Simulation summary

trigonal Zr$_2$Ir$_{12}$Si$_7$ [P$\bar{3}$, no. 147]
functional: r2SCAN
mean atomic volume: 15 Å³ per atom